- orthorhombic V₄O₉ in Pnma, No. 62, +1.5% uniaxial strain along [010], other dimensions held: MACE-MPA-0 (machine-learned potential) energy relative to the unstrained cell 1.559 meV/atom, uniaxial stress, positive in tension 2.617 GPa
- Mg3BN3 in P4/mmm, +0.75% biaxial strain in the (100) plane: r2SCAN energy relative to the unstrained cell 1.112 meV/atom, mean in-plane stress, positive in tension 2.475 GPa
- tetragonal AgCuHgSnTe₄ in I4̄, No. 82, -1.5% uniaxial strain along [100]: PBEsol energy relative to the unstrained cell 0.644 meV/atom, uniaxial stress, positive in tension -0.423 GPa
- monoclinic BaBiO₃ in C2/m, No. 12, +1.5% biaxial strain in the (001) plane: PET-OMAD-S (machine-learned potential) energy relative to the unstrained cell 3.497 meV/atom, mean in-plane stress, positive in tension 2.273 GPa